1. anatase TiO2 in I41/amd, Ni on Ti's site, in its lowest form at each charge: DFT-HSE06 (remark: an unsure charge correction; the supercell may bias an open shell's anisotropy; not checked against measurements) change in defect formation energy at +1.5% volumetric strain under hydrostatic deformation, charge state -1, Fermi level at the VBM 30 meV, formation enthalpy change of the defect in charge state -1 with +2% equibiaxial strain in the (001) plane, Fermi energy at the valence-band edge -217 meV, change in defect formation energy at +1% strain under uniaxial stress along [100], charge state -1, Fermi level at the VBM -53 meV